* RhV4 (I4/m, tetragonal), on the lattice of Ta4Rh: DFT-r2SCAN (remark: without LO-TO splitting) top zone-centre optical mode 200 cm⁻¹
* Fr2AsOCl4F (I4mm, tetragonal), -0.8% uniaxial strain along [001]: PET-MAD-S 1.6 (machine-learned potential) (remark: without LO-TO splitting) top zone-centre optical mode 823 cm⁻¹
* Na2SeI4 (I4/mmm, tetragonal): SevenNet-0 (machine-learned potential) (remark: without LO-TO splitting) top zone-centre optical mode 140 cm⁻¹
* AlCr2B (P63/mmc, hexagonal), +0.8% uniaxial strain along [11-20]: SevenNet-0 (machine-learned potential) (remark: without LO-TO splitting) top zone-centre optical mode 879 cm⁻¹